First-principles data

La1 N1 Sc2 in R-3m by DFT-PBEsol → lowest Γ-point phonon frequency excluding acoustic modes (imaginary reported as negative) 14.67 1/cm
ordered PbGe0.2Sn0.8 in I-4m2, under an applied pressure of 4 GPa by r2SCAN+rVV10 → computed energy band gap 0.00 eV
Al2 Ru1 in I4/mmm, uniaxial strain ∥ [110]: -2.25%, transverse dimensions constant by GAM → strain energy 9.437 meV atom⁻¹, longitudinal stress in uniaxial tension (+) or compression (−) -9.275 GPa
chalcopyrite AgAlS2 by r2SCAN+D3(BJ) (remark: without LO-TO splitting) → maximum zone-center phonon frequency (no LO-TO splitting) 451 1/cm
Ge1 Hf2 in I4/mcm, -0.5% [110] uniaxial strain by r2SCAN+SOC → volume per atom 19.1 Å³/atom
Cu1 Ga1 O6 W2 in R3, +0.8% biaxial strain parallel to (0001) by DFT (r2SCAN) → density of states N(E) averaged over approximately E_F ± 0.2 eV 0.535 states/eV per atom, strain energy 1.318 meV atom⁻¹, ⟨σ_∥⟩ (tension positive) 2.426 GPa
F1 Na3 Te1 in Pm-3m, -2.4% biaxial strain parallel to (001) by hybrid DFT (HSE06) → computed energy band gap 3.22 eV
Ge3 S4 Se2 in P3m1 by HSE06+D3(BJ) → C33 43.24 GPa, C44 13.58 GPa, VRH Poisson's ratio 0.234
Cu1 Mg1 Pt1 Ti1 in F-43m by hybrid DFT (HSE06) → formation energy per atom -0.58 eV atom⁻¹
AgAl3As2Te2 in P-4m2, -1.6% biaxial strain in the (100) plane by PBEsol+D3(BJ) → volume per atom 25.0 Å³/atom
C3 Hf2 W1 in P-3m1 by PET-OMat-S (machine-learned potential) → volume per atom 11.7 Å³/atom
O2 Sr1 Zn1 in Cmcm by DFT (r2SCAN) (remark: doubtful) → directionally averaged hole effective mass (harmonic mean) 1.228 m_0
As6 B2 Ga1 In3 in P3m1 by DFT-PBEsol (remark: without LO-TO splitting) → maximum zone-center phonon frequency (no LO-TO splitting) 636 1/cm
B1 N4 Sb1 Si1 in R3 by MACE-MPA-0 (machine-learned potential) → lowest Γ-point phonon frequency excluding acoustic modes (imaginary reported as negative) 65.17 1/cm
As1 Mg2 Na2 P1 in P4mm by DFT-PBEsol → computed energy band gap 1.27 eV
VMo2NbC4 in Cmmm by PET-MAD-S 1.6 (machine-learned potential) → lowest Γ-point phonon frequency excluding acoustic modes (imaginary reported as negative) -136.1 1/cm